DFT results

sphalerite ZnTe by GW (G0W0 from PBE) -> calculated energy gap 1.94 eV; vs experiment: band gap = 2.26 eV (298 K)
Ba3ZrTi2O9 in Pmm2, at 4 GPa by GLLB-SC (remark: doubtful) -> directionally averaged hole effective mass (harmonic mean) 1.484 m_e
Na2HCl in R-3m, rhombohedral, +0.5% isotropic strain within the (10-10) plane by PBEsol+D3(BJ) -> strain-induced change in total energy 0.139 meV atom⁻¹, average in-plane stress (tensile positive) 0.247 GPa
ZrGeSiN4 in Cm by mBJ -> m_e* 0.28 m_e
ZrCl4 in P2/c, monoclinic by HSE06@PBE -> calculated energy gap 5.16 eV
LiCo2S4 in Fd-3m, cubic by PBE (remark: doubtful) -> average DOS within approximately ±0.4 eV of the Fermi level 0.610 states/eV per atom
Nd2O3 in P-3m1, trigonal, +1.5% biaxial strain in (0001), no Poisson relaxation by PET-OMat-S (machine-learned potential) -> strain-induced change in total energy 7.010 meV atom⁻¹, average in-plane stress (tensile positive) 4.633 GPa
Pb4SSe3 in Pmm2, orthorhombic by rev-vdW-DF2 -> density 7.951 g/cc, mean NN distance 3.025 Å, a-axis lattice constant 4.321 Å, lattice parameter b 12.27 Å, cell length c 4.324 Å, average Pb-site bond length (3 nearest neighbors) 3.035 Å
SbB5N6 in P3m1, trigonal by r2SCAN+D3(BJ) -> cell volume per atom 10.8 Å^3/atom
Cd4SSeTe2 in Cm, monoclinic by PBEsol (remark: doubtful: the gap is so narrow that the bands may be crossed or inverted) -> calculated direct band gap 0.076 eV
TiCo in Pm-3m, cubic, -3% isotropic strain within the (001) plane by PBEsol (remark: not the ground state) -> average DOS within approximately ±0.2 eV of the Fermi level 1.155 states/eV per atom, average Fermi velocity 3.271 10⁵ m/s, spin polarisation near the Fermi level 14.61 %, maximum spin magnetic moment on a single atom 0.436 Bohr magnetons, average in-plane stress (tensile positive) -4.287 GPa
monoclinic NiP2, +1.6% isotropic strain within the (100) plane by r2SCAN (remark: without LO-TO splitting) -> highest phonon wavenumber at q = 0 (without LO–TO splitting) 445 cm⁻¹
SnSiGe2 in P63mc by PBEsol -> a-axis lattice constant 4.123 Å, cell length c 13.55 Å, density 4.861 g/cc, mean NN distance 2.479 Å, minimum distance from Ge to its nearest neighbors 2.426 Å, maximum first-shell Ge–neighbour separation r_max 2.635 Å
SrMgOS in R3m, rhombohedral, at a pressure of 8 GPa by HSE06@PBE -> calculated energy gap 3.53 eV
HfGe3 in I4/mmm, tetragonal by r2SCAN -> average DOS within approximately ±0.2 eV of the Fermi level 0.435 states/eV per atom
FeCrSi2 in P2_1, monoclinic, +1.5% axial strain in the [100] direction by rSCAN -> average DOS within approximately ±0.2 eV of the Fermi level 0.578 states/eV per atom, spin polarisation near the Fermi level -46.65 %, maximum spin magnetic moment on a single atom 1.050 Bohr magnetons